DFT results

formula  case  functional  remark  l = 0 component of the spin population in the atom's PAW augmentation sphere [electrons]
InGaZnO4 (amorphous, low density, 5.53 g/cm³)  H atom (neighbours Zn at 1.62 Å (which has 3 O), Zn at 1.69 Å (3 O); nearest O at 2.75 and 2.84 Å) at an O vacancy holding one H (charge 0; as H on metal; the missing O was bonded to 1 In and 2 Zn; nearest metals Zn at 1.3 Å, Zn at 2.1 Å, In at 2.1 Å, Ga at 3.1 Å and Zn at 3.7 Å)  HSE06 on r2SCAN geometries  a learned potential made the glass; it may ionize in a larger cell; this form is never the stable one in HSE06  0.023